DFT results

1. CaY2Pd (P4/mmm, #123): DFT (PBEsol) mean density of states in a window of roughly ±0.2 eV centred on E_F 1.155 states/eV per atom, G_H 19.45 GPa, Young's modulus (Voigt–Reuss–Hill average) 50.92 GPa, elastic stiffness constant C11 84.26 GPa, elastic stiffness constant C12 28.28 GPa, elastic stiffness constant C13 30.28 GPa